First-principles data

| formula | symmetry | system | theory | remark | result |
|---|---|---|---|---|---|
| AgCu2Sb | F-43m, No. 216 | at 2 gigapascals | DFT (LDA) | - | density of states within about 0.2 eV of the Fermi level 0.330 states/eV per atom; mean Fermi velocity 6.303 10⁵ m/s |
| Ni2Ge | P63/mmc, No. 194 | - | DFT-PBEsol | - | density of states within about 0.2 eV of the Fermi level 0.609 states/eV per atom |
| layered perovskite Sr2MoO4 | - | under uniaxial strain of +2.4% in the [110] direction, other dimensions fixed | DFT-PBEsol | - | density of states within about 0.2 eV of the Fermi level 0.401 states/eV per atom; energy relative to the unstrained cell 5.713 meV/atom; uniaxial stress, positive in tension 5.593 GPa |
| AlBAs2 | P-3m1, No. 164 | - | DFT (LDA) | - | density of states within about 0.2 eV of the Fermi level 0.344 states/eV per atom |
| PdNi5Sn2 | Pmm2, No. 25 | in the unit cell of PdAg5Sn2 | DFT-PBE | - | density of states within about 0.2 eV of the Fermi level 1.248 states/eV per atom; spin polarisation near the Fermi level -27.13 %; largest spin moment on one atom 0.434 μB |
| ScGaS2Se | P2/m, No. 10 | - | DFT-PBE | doubtful | density of states within about 0.2 eV of the Fermi level 0.087 states/eV per atom |
| GaBAs2 | P3m1, No. 156 | - | DFT-r2SCAN | doubtful | density of states within about 0.2 eV of the Fermi level 0.017 states/eV per atom |
| FeCoPdNi | Pmmm, No. 47 | uniaxial [010] strain of -1.5% | BLYP | - | density of states within about 0.2 eV of the Fermi level 0.704 states/eV per atom; spin polarisation near the Fermi level -62.56 %; largest spin moment on one atom 2.901 μB |
| NbWSi4 | Amm2, No. 38 | (010) plane strained biaxially by +2.4%, remaining dimensions unchanged | DFT-PBEsol | - | density of states within about 0.2 eV of the Fermi level 0.604 states/eV per atom; mean in-plane stress, positive in tension 9.146 GPa |
| Co2Au3In3 | P3m1, No. 156 | under uniaxial strain of +3% in the [0001] direction, other dimensions fixed | DFT (LDA) | - | density of states within about 0.2 eV of the Fermi level 0.566 states/eV per atom; spin polarisation near the Fermi level -19.27 %; largest spin moment on one atom 1.565 μB; uniaxial stress, positive in tension 3.037 GPa |
| Ag8S | F-43m | - | DFT-PBEsol | - | density of states within about 0.2 eV of the Fermi level 0.183 states/eV per atom; energy relative to the Immm structure 120.5 meV/atom |
| ZrMo2Cr | P2/m, No. 10 | - | DFT-PBEsol | - | density of states within about 0.2 eV of the Fermi level 0.804 states/eV per atom; mean Fermi velocity 4.700 10⁵ m/s |